First-principles data

## Ag2GeMoN4 in I-4
GGA-PBEsol results
bulk modulus B: 139 GPa

## ordered Sb2Te0.75S2.25 in Pm
HSE06+D3(BJ) results
calculated band gap Eg: 1.1 eV

## Ca2HgNSb in P4/mmm
PET-MAD-S 1.6 (machine-learned potential) results
remark: without LO-TO splitting
highest Γ-point phonon frequency: 393 cm^-1

## MgHg2O3 in P3m1
GGA-PBEsol results
cell volume per atom: 15 Å³/atom

## BaSrCa2Pt in P4/mmm
r²SCAN results
cell volume per atom: 40 Å³/atom

## TaNb2Mn in Immm
TM results
cell volume per atom: 16 Å³/atom

## ordered Sn0.25Si0.25Ge0.5 in R3m, (0001) plane strained biaxially by +3%
rev-vdW-DF2 results
calculated band gap Eg: 0.0 eV

## Sn2Pb9Si in P3m1
GGA-PBEsol results
remark: without LO-TO splitting
highest Γ-point phonon frequency: 261 cm^-1